Computed values

r²SCAN+D3(BJ)-ATM run on tetragonal GaSiSnY (P4/mmm, tetragonal), +1% (110) biaxial strain (remark: doubtful) finished: density of electronic states g(E) within roughly 0.2 eV on either side of the Fermi level = 0.367 states/eV per atom
GGA-PBEsol run on monoclinic Bi2CuFS3 (P21/m, monoclinic), +1% uniaxial strain parallel to [010] (remark: doubtful: a reported test of magnetic order or of stability may not show what is said of it) finished: strain-induced change in total energy = -0.636 meV/atom
PET-MAD-S 1.6 (machine-learned potential) run on tetragonal Al3La2Pd4Si (P-4m2, tetragonal), +2.4% (100) biaxial strain, out-of-plane dimension fixed finished: strain-induced change in total energy = 14.73 meV/atom, average in-plane stress (tensile positive) = 4.837 GPa
GGA-PBEsol run on orthorhombic Cu2RuTa (Pmmn, orthorhombic) finished: cell volume per atom = 13.4 Å^3/atom
HSE run on tetragonal CMnY (P42/mmc, tetragonal) (remark: not the ground state; doubtful) finished: bulk modulus B = 93 GPa
HSE run on N-Nb2O5, +1.5% (100) biaxial strain finished: theoretical energy gap = 3.03 eV [experiment: unstrained Nb2O5 (amorphous): band gap = 3.4 eV]
LDA run on monoclinic C6H8N2O2 (P21/c, monoclinic), at p = 1.5 GPa finished: theoretical direct band gap = 2.167 eV
r²SCAN run on orthorhombic FeInMn (Pnma, orthorhombic) finished: magnetic moment = 2.05 μ_B/atom
HSE run on tetragonal perovskite O3PbTi (remark: doubtful) finished: conduction-band effective mass = 1.02 m_0
MACE-MPA-0 (machine-learned potential) run on tetragonal AlTaW6 (P4/mmm, tetragonal) finished: elastic modulus C44 = 95.27 GPa, Poisson's ratio from the Hill-averaged bulk and shear moduli = 0.349, longitudinal acoustic velocity (polycrystalline average) = 5.005 km s⁻¹, isotropic aggregate VS = 2.410 km s⁻¹, elastic-constant Debye temperature TD = 319.4 K
GGA-PBEsol run on rhombohedral N3Sb (R3, rhombohedral) (remark: without LO-TO splitting) finished: ω_max(Γ) = 899 1/cm
SevenNet-0 (machine-learned potential) run on monoclinic B2CrV (Cm, monoclinic) finished: isotropic aggregate VS = 4.151 km s⁻¹, elastic-constant Debye temperature TD = 673.9 K